DFT results

cubic Ba1 Hg1 Rb1 Sb1 [F-43m, cubic]; PET-MAD-S 1.6+D3(BJ) (machine-learned potential); V/N: 37.1 Å^3/atom
rhombohedral La1 S2 Y1 [R3m, rhombohedral]; PET-OMat-S (machine-learned potential) (remark: without LO-TO splitting); highest-frequency Γ mode without LO–TO splitting: 289 cm^-1
trigonal Cd1 Hg5 Te6 [P3m1, trigonal], +1.6% strain along [0001], no Poisson relaxation; DFT (PBEsol) (remark: without LO-TO splitting); highest-frequency Γ mode without LO–TO splitting: 143 cm^-1
monoclinic Cd2 Cs2 Po2 S1 [C2/m, monoclinic], +3% strain along [001], no Poisson relaxation; hybrid DFT (HSE06); calculated direct band gap: 1.676 eV; E$_{strain}$: 2.009 meV per atom; uniaxial normal stress (compression negative): 0.543 GPa
orthorhombic Ba1 Pb3 Te4 [Cmmm, orthorhombic]; HLE17; calculated electronic band gap: 1.65 eV
monoclinic C1 N3 Ti2 V2 [Pm, monoclinic]; DFT (PBEsol); lowest Γ-point phonon frequency excluding acoustic modes (imaginary reported as negative): 146.2 cm^-1
hexagonal Ag1 F2 H1 [P6$_3$/mmc, hexagonal], +4.5% [1-100]/[0001] shear strain; DFT (r2SCAN); mean NN distance: 1.465 angstrom; shortest center-to-vertex distance in the H coordination polyhedron: 1.135 angstrom; distance from hydrogen to the furthest atom in its first coordination sphere: 1.135 angstrom
rhombohedral Ag2 Br6 Ru1 [R-3, rhombohedral]; DFT (r2SCAN); calculated electronic band gap: 0.00 eV
rhombohedral As5 Ga1 In6 P2 [R3m, rhombohedral]; DFT (r2SCAN); heat of formation: -0.37 eV per atom
rhombohedral Co3 Mn1 [R-3m, rhombohedral]; DFT (PBEsol) (remark: doubtful); bulk modulus: 217 GPa
trigonal Al5 Ga1 P5 Sb1 [P3m1, trigonal]; DFT-LDA; heat of formation: -0.49 eV per atom
monoclinic ordered AuAlS$_{0.5}$Se$_{1.5}$ [C2, monoclinic]; DFT (r2SCAN) (remark: without LO-TO splitting); highest-frequency Γ mode without LO–TO splitting: 392 cm^-1
orthorhombic Hf2 N2 Se1 [Immm, orthorhombic]; hybrid DFT (HSE06); calculated direct band gap: 2.917 eV
tetragonal Al5 Nb1 Ru1 Ti1 [P4/mmm, tetragonal]; DFT-LDA; density of electronic states g(E) within roughly 0.2 eV on either side of the Fermi level: 0.692 states/eV per atom
orthorhombic ordered Sn$_{0.1}$Ge$_{0.3}$Si$_{0.6}$ [Imm2, orthorhombic], ε$_{biax}$ = +3% in the (100) plane; hybrid DFT (HSE06); calculated direct band gap: 0.435 eV; E$_{strain}$: 22.78 meV per atom; avg. in-plane stress (+ = tension): 5.269 GPa
rhombohedral Cu1 Sn1 Te2 [R-3m, rhombohedral]; WC; density of electronic states g(E) within roughly 0.2 eV on either side of the Fermi level: 0.387 states/eV per atom; ⟨v$_F$⟩: 7.724 10⁵ m/s
trigonal Al2 C3 Ta1 [P-3m1, trigonal], +2% (10-10) biaxial strain, out-of-plane dimension fixed; DFT (r2SCAN); lowest Γ-point phonon frequency excluding acoustic modes (imaginary reported as negative): -48.95 cm^-1
rhombohedral Ba1 Rh1 Si2 [R-3m, rhombohedral]; SCAN (remark: doubtful: it includes the strain energy of another functional's geometry); heat of formation: -0.68 eV per atom
ilmenite-type sodium manganese trichloride, ε$_{biax}$ = +1.5% in the (11-20) plane; PBEsol+DMFT; calculated electronic band gap: 5.17 eV
stannite-type Cu$_2$ZnGeTe$_4$, under uniaxial strain of +0.75% in the [100] direction; DFT (r2SCAN); lowest Γ-point phonon frequency excluding acoustic modes (imaginary reported as negative): 55.32 cm^-1
orthorhombic ordered Rb$_{0.25}$K$_{0.75}$BrF [Amm2, orthorhombic]; hybrid DFT (HSE06); heat of formation: -1.87 eV per atom
tetragonal Bi1 Li1 Sr1 [I4$_1$md, tetragonal]; DFT (r2SCAN); lowest Γ-point phonon frequency excluding acoustic modes (imaginary reported as negative): 49.44 cm^-1
RbSrCO3F [P-6m2], -1% biaxial strain in the (10-10) plane; DFT (PBEsol); E$_{strain}$: 1.037 meV per atom; avg. in-plane stress (+ = tension): -1.039 GPa
rhombohedral ordered Mg$_{0.75}$Zn$_{0.25}$O [R-3m, rhombohedral], under uniaxial strain of -1.5% in the [0001] direction; PET-OMat-S (machine-learned potential); V/N: 9.7 Å^3/atom
Heusler MnCo$_2$Sn, ε$_{biax}$ = +3% in the (001) plane; PET-OMat-S (machine-learned potential); lowest Γ-point phonon frequency excluding acoustic modes (imaginary reported as negative): 181.9 cm^-1
TaPd2Ni [P4/mmm]; r2SCAN+SOC; density of electronic states g(E) within roughly 0.2 eV on either side of the Fermi level: 1.177 states/eV per atom; maximum local spin moment: 0.299 μB; magnitude of the largest atomic orbital magnetic moment: 0.087 μB
NiPtPd8Bi2 [C2/m], at 4.5 GPa; DFT (PBEsol) (remark: without LO-TO splitting); highest-frequency Γ mode without LO–TO splitting: 216 cm^-1
monoclinic Cs2 In1 Te2 Tl1 [Pm, monoclinic], m/n superlattice, m = 2, n = 2; AK13; average electronic part of the relative permittivity: 5.213; n$_∞$ (orientational average): 2.283
monoclinic Pb1 S1 Sn1 Te1 [C2/m, monoclinic]; HISS (remark: doubtful); reciprocal of the direction-averaged inverse hole effective mass: 0.094 mₑ
rhombohedral copper aluminum telluride [R3m, rhombohedral], under uniaxial strain of +4.5% in the [1-100] direction; DFT (r2SCAN); mean transverse normal strain: -1.289 %
tetragonal Cu2 O2 Sr1 [I4$_1$/amd, tetragonal], under uniaxial strain of +2% in the [001] direction; DFT (r2SCAN); lowest Γ-point phonon frequency excluding acoustic modes (imaginary reported as negative): 56.97 cm^-1; average electronic part of the relative permittivity: 5.521; n$_∞$ (orientational average): 2.350; refractive index difference n$_e$ − n$_o$: -0.087
A15 Nb$_3$In, at 6 gigapascals; HSEsol+SOC; density of electronic states g(E) within roughly 0.2 eV on either side of the Fermi level: 1.171 states/eV per atom